* (110) wolframite-type manganese molybdate surface: r²SCAN+U+rVV10 surface energy per unit area 0.91 J/m^2
* La8V7WO32 [P1], (100) surface: r2SCAN (remark: may be polar) surface energy per unit area 0.55 J/m^2
* (110) Nb3Co3C surface [Fd-3m]: r2SCAN surface energy per unit area 2.63 J/m^2
* (301) LuCuO3 surface [Pnma]: r²SCAN+U (remark: may be polar) surface energy per unit area 1.38 J/m^2